| compound | system | functional | remark | shortest bond length O-Ti [Å] | longest bond length O-Ti [Å] | bond length O-Ti (to the adsorbate) [Å] |
|---|---|---|---|---|---|---|
| hydroxylated anatase TiO₂ (001) facet with 4.7 singly coordinated OH groups per nm² | surface O atom (bonded to 2 Ti, and to Ti of the adsorbate; 1.0 Å below the adsorbate-free surface's top heavy atom) beside the adsorbed product of the step O-TiCl3* + H2O → O-TiCl2(OH)* + HCl (earlier: TiCl4 binds at O-H and loses Cl as HCl), θ = 0.78 nm⁻² | r2SCAN+rVV10 | the real surface's full reconstruction is left out; the product may have lower forms | 2.17 | 2.24 | 1.80 |